Computed values

When WV₂S₂Se₄ in P3m1, No. 156 (ferromagnetic order) is calculated with r²SCAN+D3(BJ) (remark: doubtful: it includes the strain energy of another functional's geometry), the formation energy is -0.86 eV per atom.

When HfNi₄Au in F4̄3m, No. 216 is calculated with AM05, the formation energy is -0.48 eV per atom.

When PbTiO3 in R-3c is calculated with optB88-vdW (remark: doubtful: it includes the strain energy of another functional's geometry), the formation energy is -2.62 eV per atom. Experimentally, PbTiO3 (macedonite, P4mm) has a formation enthalpy of -1198.7 kJ/mol (298.15 K).

We ran HSE06 on RbCoO₂ in P6₃/mmc, No. 194 (remark: doubtful: it includes the strain energy of another functional's geometry) and found that its formation energy is -1.20 eV per atom.